Calculated properties

According to PET-OMAD-S (machine-learned potential), SrAsP2 in P-1, no. 2 (at the lattice parameters of BaAsP2) has a bulk modulus B0 of 28 GPa.